Simulation summary

Crystal	Case	Functional	Remark	Result
Mn substituted on the Co site in the B20 CoSi(001)/O-terminated low-quartz SiO2(0001) coincidence interface	substituting for Co 1.3 Å from the interface plane, one solute atom per 1.54 nm², matched at 8:7 surface cells, rotated by 0°, SiO2 strained by 2.9% and 1.8%	DFT-r2SCAN	not checked against measurements; an idealized interface, with no sites tried inside the SiO2; the partner has distorted; r2SCAN probably overstates its magnetism; the host has moments that may be an artifact; the interface was relaxed in a higher electronic state	segregation energy from a substitutional site in bulk CoSi (negative if bound) -1.11 eV
P substituting for Co at the B20 CoSi(001)/N-terminated TiN(111) coincidence interface	substituting for Co 0.6 Å from the interface plane, one solute atom per 1.15 nm², matched at 6:15 surface cells, rotated by 0°, TiN strained by 1.5% and -2.4%	DFT-r2SCAN	not checked against measurements; an idealized interface, with no sites tried inside the TiN; r2SCAN probably overstates its magnetism; may not be fully relaxed; the host has moments that may be an artifact; the interface was relaxed in a higher electronic state; the solute relaxes over 1 Å off that site	segregation energy from a substitutional site in bulk CoSi (negative if bound) -3.59 eV
Cl substituting for Si at the coincidence interface of B20 CoSi(001) with Ru(0001)	one solute atom per 0.96 nm², matched at 5:15 surface cells, rotated by 11.6°, Ru strained by 2.5% and -1.4%	DFT-r2SCAN	not checked against measurements; an idealized interface, with no sites tried inside the Ru; r2SCAN probably overstates its magnetism; may not be fully relaxed; the host has moments that may be an artifact; the interface was relaxed in a higher electronic state	segregation energy from a substitutional site in bulk CoSi (negative if bound) (most stable site) -1.71 eV